Computed values

We ran PET-OMat-S (machine-learned potential) on rhombohedral Nb4Rh(10-11) surface (R-3m) (11.4 Å thick layer) and found that its γ_surf is 2.4 J m⁻².
We ran mBEEF on monoclinic Mg2CdZnSe4(010) surface (Cm) (10.4 Å thick layer) (remark: doubtful: it includes the strain energy of another functional's geometry) and found that its γ_surf is 0.4 J m⁻².
When cubic YScIrZn(110) surface (F-43m) (4.7 Å thick layer) is calculated with DFT-r2SCAN, the γ_surf is 1.1 J m⁻².
When tetragonal CaRhAsF(100) surface (P4/nmm) (10.0 Å thick layer) is calculated with r2SCAN+D3(BJ), the γ_surf is 1.1 J m⁻².
When trigonal CoNiCu4(11-20) surface (P3m1) (7.5 Å thick layer) is calculated with AM05 (remark: doubtful: it includes the strain energy of another functional's geometry), the γ_surf is 2.6 J m⁻².
We ran HISS on tetragonal MgHfNi2Bi2(110) surface (I-42d) (4.4 Å thick layer) (remark: doubtful: it includes the strain energy of another functional's geometry) and found that its γ_surf is 1.1 J m⁻².
We ran PET-OMat-S (machine-learned potential) on tetragonal La2Rh2Pd(101) surface (P4/mbm) (5.1 Å thick layer) and found that its γ_surf is 0.9 J m⁻².
When tetragonal Co2NiAl(100) surface (I-4m2) (5.4 Å thick layer) is calculated with mBEEF (remark: doubtful: it includes the strain energy of another functional's geometry), the γ_surf is 2.0 J m⁻².
We ran r2SCAN+rVV10 on monoclinic CaMgAuAl(110) surface (C2/m) (8.1 Å thick layer) (remark: doubtful: it includes the strain energy of another functional's geometry) and found that its γ_surf is 1.2 J m⁻².
When monoclinic Ca2GaGeAs(010) surface (P2_1/m) (4.1 Å thick layer) is calculated with PET-OMAD-S (machine-learned potential), the γ_surf is 0.6 J m⁻².
When hexagonal Rb2NaP(10-10) surface (P6_3/mmc) (13.7 Å thick layer) is calculated with r2SCAN+SOC (remark: doubtful: it includes the strain energy of another functional's geometry), the γ_surf is 0.4 J m⁻².
We ran PET-OMAD-S (machine-learned potential) on tetragonal Ti6C2N(101) surface (P4_2/mnm) (8.7 Å thick layer) and found that its γ_surf is 3.0 J m⁻².